Simulation summary

AbbA BccB stacking of GaSe-type In2SSe (S-In-In-Se from the bottom) on GaSe-type In2SSe (Se-In-In-S from the bottom), stacking notation starts at the bottom, capitals mark anions / LDA (remark: not checked against measurements) / vacuum-aligned VBM (upper-side vacuum) -5.914 eV / vacuum-aligned CBM (top-side vacuum reference) -4.656 eV